Calculated properties

Cleavage along a (0001) plane doped with Ag at Co sites in Co in P6₃/mmc (1 Ag per 4 primitive in-plane unit cells (planar density 4.78 × 10¹⁴ cm⁻²), electrically neutral cell, fracture plane between layers initially 1.98 Å apart) was studied in RPBE on rescaled PBEsol geometries (remark: not checked against measurements), where its energy per unit cross-sectional area to cleave into two relaxed surfaces equals 2.82 J m⁻².
Decohesion between adjacent (100) planes in Cl1 Na1 in Fm3̄m (cleavage across an interplanar gap of 2.80 Å, exposing Na and Cl atoms on each side) was studied in PBEsol on rescaled r2SCAN geometries (remark: not checked against measurements), where its ideal work of separation to form two surfaces relaxed with (1×1) periodicity equals 0.343 J m⁻², its rigid W_sep (both faces together, unrelaxed) equals 0.358 J m⁻² and its critical stress σ_c for rigid cleavage, estimated at the r²SCAN peak-stress opening equals 2.87 GPa.
Within RPBE on rescaled r2SCAN geometries, cleavage along a (111) plane decorated with H interstitials in Al in Fm3̄m (1 H per 3 primitive in-plane unit cells (planar density 4.84 × 10¹⁴ cm⁻²), electrically neutral cell, fracture plane between layers initially 2.30 Å apart) (remark: not checked against measurements) is found to have an energy per unit cross-sectional area to cleave into two relaxed surfaces of 1.117 J m⁻².
Within r2SCAN+rVV10 on r2SCAN geometries, cleavage along a (100) plane decorated with H interstitials in Mo in Im3̄m (H coverage of the plane 20.14 atoms nm⁻² or 2 per primitive 1×1 cell, no net cell charge, cleavage through a 1.58 Å interlayer gap) (remark: not checked against measurements; may depend on the slab's thickness; r2SCAN probably overstates the clean faces' magnetism) is found to have an energy per unit cross-sectional area to cleave into two relaxed surfaces of 4.48 J m⁻².